Computed values

crystal & system & functional & Fe–ligand Wiberg bond order (ring N donor) & Fe–OH Wiberg bond index & WBI_min(Fe–OH2) & highest WBI among the Fe–H2O bonds \\
\hline
[Fe(CH$_2$N$_4$)(OH)(H$_2$O)$_4$]²⁺(aq) & octahedral, sextet, ligand bound by 1 ring N, protonated at ring N; ligand, in any protonation state: tetrazolate & ωB97M-V/SMD//B3LYP-D4 with no outer waters & 0.24 & 0.72 & 0.16 & 0.22 \\